Calculated properties

densified amorphous SiO2, one H2O molecule, at one cell's bottleneck, in a ring of 6 Si and 6 O atoms, centred 2.13 Å from the nearest atom of the undisturbed glass, closest contact H to O 1.92 Å
functional: rev-vdW-DF2 on r²SCAN+rVV10 geometries
remark: not checked against measurements; the glass is a bond-switching model
gas permeation barrier, taken as the maximum insertion energy along the easiest path through the glass with respect to the free gas: 1.24 eV
percolation barrier for diffusion through the glass, measured from the deepest site: 1.50 eV